compound & symmetry & theory & formation energy per atom [eV per atom] \\
\hline
Mg$_{6}$As$_{3}$Bi & R$\bar{3}$m, #166 & PET-OMat-S (machine-learned potential) & -0.35 \\
ZrTi$_{2}$CoSi$_{4}$ & Pm, #6 & PBEsol & -0.65 \\